PBEsol+SOC predicts that Mg$_2$CoSn [No. 194] has a density of states within about 0.2 eV of the Fermi energy of 0.573 states/eV per atom. DFT (PBEsol) predicts that NaIn$_3$P$_2$Te$_2$ [No. 115] has a hole effective mass (harmonic mean over directions) of 0.796 m₀. DFT-LDA predicts that SrPb$_2$Te$_3$ [No. 164] has a cell volume per atom of 33.9 Å3/atom. DFT (PBEsol) gives La$_4$ZnAg$_2$Ga [No. 166] (R-3m order with 50% unlike pairs) a cell volume per atom of 25.9 Å3/atom.